Calculations on a 2D sheet of PbCr2GeI2 with DFT-PBE yield a largest spin moment on one atom of 3.922 μB.
Calculations on Ni2BaGeSi (#107) with PET-OMat-S (machine-learned potential) yield an elastic constant C11 of 115.5 GPa, an elastic constant C12 of 16.58 GPa, an elastic constant C13 of 43.31 GPa, an elastic constant C33 of 56.78 GPa and an elastic constant C44 of -98.70 GPa.